1. MgY3N (space group Pm-3m), +3% biaxial strain in the (001) plane, other dimensions held: LDA (VWN) (remark: doubtful: the average over energy may be far from the value at the Fermi level itself, and can even change the other way) density of states within about 0.2 eV of the Fermi energy 1.109 states/eV per atom
2. Co3PdMn4 (space group Im-3m): r²SCAN density of states within about 0.2 eV of the Fermi energy 0.729 states/eV per atom, spin polarisation of the electronic states near the Fermi level 68.86 %, maximum spin magnetic moment on a single atom 3.430 μ_B
3. AlCo2Si (space group Fm-3m, cubic), (110) in-plane biaxial strain of -0.8%: HSE06 density of states within about 0.2 eV of the Fermi energy 0.192 states/eV per atom, spin polarisation of the electronic states near the Fermi level 29.55 %, maximum spin magnetic moment on a single atom 0.904 μ_B, strain energy per atom 1.804 meV per atom, mean in-plane stress (negative in compression) -3.647 GPa
4. Au3P2 (space group P-4m2, tetragonal): r²SCAN+SOC density of states within about 0.2 eV of the Fermi energy 0.405 states/eV per atom
5. CoMoNbTi (space group F-43m, cubic): GGA-PBEsol density of states within about 0.2 eV of the Fermi energy 0.640 states/eV per atom, spin polarisation of the electronic states near the Fermi level 12.90 %, Hill-averaged shear modulus GH 93.01 GPa, Hill-averaged Young's modulus 243.0 GPa, elastic stiffness c11 372.1 GPa, elastic stiffness c12 127.3 GPa
6. IrTi5 (space group Cmmm, orthorhombic): WC density of states within about 0.2 eV of the Fermi energy 1.384 states/eV per atom
7. MgRh2NiC (space group P4/mmm), -2.4% biaxial strain in the (110) plane: r²SCAN density of states within about 0.2 eV of the Fermi energy 0.226 states/eV per atom, strain energy per atom 16.32 meV per atom, mean in-plane stress (negative in compression) -9.067 GPa
8. B2 RuV: rev-vdW-DF2 density of states within about 0.2 eV of the Fermi energy 1.669 states/eV per atom, average Fermi velocity 2.964 10⁵ m/s
9. RbF2 (space group I4/mmm, tetragonal), +3% strain applied along the [100] axis: GGA-PBEsol density of states within about 0.2 eV of the Fermi energy 1.232 states/eV per atom, average Fermi velocity 1.543 10⁵ m/s, strain energy per atom 1.266 meV per atom, stress along the uniaxial loading direction (positive for tension) 0.811 GPa
10. NiPSe (space group Pmn21): HISS density of states within about 0.2 eV of the Fermi energy 0.342 states/eV per atom
11. Mo8Ta (space group I4/mmm, tetragonal): HSE12 density of states within about 0.2 eV of the Fermi energy 0.355 states/eV per atom
12. ordered Hf0.5Zr0.5Al2 (space group F-43m, cubic): GGA-PBEsol density of states within about 0.2 eV of the Fermi energy 0.356 states/eV per atom, Hill-averaged shear modulus GH 99.26 GPa, Hill-averaged Young's modulus 234.3 GPa, elastic stiffness c11 262.8 GPa, elastic stiffness c12 51.94 GPa, elastic stiffness c44 95.36 GPa